{"compound": "Na5CeSe4", "space_group": "Immm", "method": "HSE06", "theoretical band gap [eV]": 2.93}
{"compound": "LiInZrS4", "space_group": "Imma", "method": "r2SCAN", "theoretical band gap [eV]": 1.61}